DFT results

With PBEsol ΔSCF on r²SCAN+rVV10 geometries, we obtain for a Co atom (in C11H10Co2O5; bonded to 4 C and Co, and to O of the surface) of the adsorbed product of the step CCTBA → CO* + C11H10Co2O5* (CCTBA dissociates at its Co-C bond) on clean α-Al2O3(0001) (areal coverage of 0.73 per square nanometer) (remark: its lab check passed, but had no case like this; its calibration, in a metal, may not carry over; the product may have lower forms; less sure for a transition metal in a compound) a Co 2p3/2 BE (vs. E_vac of the adsorbate-free surface, one-point calibration to experiment) of 785.42 eV.
With PBEsol ΔSCF on r²SCAN+rVV10 geometries, we obtain for a surface Co atom (bonded to 9 Co, and to Al of the adsorbate; level with the adsorbate-free surface's top heavy atom; one of 3 alike) beside reacted AlHMe2 (split into CH3Al (on Co), H (on Co) and CH3 (on Co)) on bare Co(0001) surface (areal coverage of 1.19 per square nanometer) (remark: its lab check passed, but had no case like this; its calibration, in a metal, may not carry over; other products may be lower; about the mean of a spin-split line) a binding energy of the Co 2p3/2 photoemission line (zero at the Fermi level, calibrated using one measured line) of 778.22 eV.
With PBEsol ΔSCF on r²SCAN+rVV10 geometries, we obtain for a Co atom (bonded to 5 C, and to Cu of the surface; one of 2 alike) of intact adsorbed Co2(CO)8 on bare Cu(111) (coverage 1.14 per nm²) (remark: its lab check passed, but had no case like this; its calibration, in a metal, may not carry over; at best metastable, as a reacted form is lower; less sure for a transition metal in a compound) a binding energy of the Co 2p3/2 photoemission line (zero at the Fermi level, calibrated using one measured line) of 779.63 eV.
With HSE06 ΔSCF on r²SCAN+rVV10 geometries, we obtain for a Co atom (in C3HCoNO4; bonded to 3 C and N, and to Si of the surface) of reacted Co(CO)3(NO) (turned into C3HCoNO4 (with H from the slab, on Si)) on Si(100)-(2×1) with every dimer capped by one OH and one H, the OH groups aligned on one side of the row (areal coverage of 0.85 per square nanometer) (remark: its lab check passed, but had no case like this; the surface is metastable, as it has a lower form; its calibration, in a metal, may not carry over; other products may be lower; less sure for a transition metal in a compound) a Co 2p3/2 BE (vs. E_vac of the adsorbate-free surface, one-point calibration to experiment) of 784.64 eV.
Calculations on a Co atom (bonded to 7 C) of intact adsorbed CoCp(CO)2 on F-terminated m-HfO2(-111) (18.3 F nm⁻²) (areal coverage of 0.76 per square nanometer) with HSE06 ΔSCF on r²SCAN+rVV10 geometries (remark: its lab check passed, but had no case like this; the surface is metastable, as it has a lower form; its calibration, in a metal, may not carry over; a bond of the surface opens; less sure for a transition metal in a compound) yield a Co 2p3/2 BE (vs. E_vac of the adsorbate-free surface, one-point calibration to experiment) of 786.90 eV.
With r²SCAN ΔSCF on r²SCAN+rVV10 geometries, we obtain for a Co atom (in C11H10Co2O5; bonded to 5 C and Co, and to W of the surface) of the adsorbed product of the step CCTBA → CO* + C11H10Co2O5* (CCTBA dissociates at its Co-C bond) on bare W(110) surface (areal coverage of 0.88 per square nanometer) (remark: its lab check passed, but had no case like this; its calibration, in a metal, may not carry over; the product may have lower forms; less sure for a transition metal in a compound) a binding energy of the Co 2p3/2 photoemission line (zero at the Fermi level, calibrated using one measured line) of 779.31 eV.
With PBEsol ΔSCF on r²SCAN+rVV10 geometries, we obtain for a Co atom (in C6H5CoO; bonded to 6 C, and to 2 Pd of the surface) of the adsorbed product of the step CoCp(CO)2 → Co(C5H5)(CO)* + CO* on bare Pd(111) surface (areal coverage of 0.95 per square nanometer) (remark: its lab check passed, but had no case like this; may be in another magnetic state; its calibration, in a metal, may not carry over; the product may have lower forms; less sure for a transition metal in a compound) a binding energy of the Co 2p3/2 photoemission line (zero at the Fermi level, calibrated using one measured line) of 778.56 eV.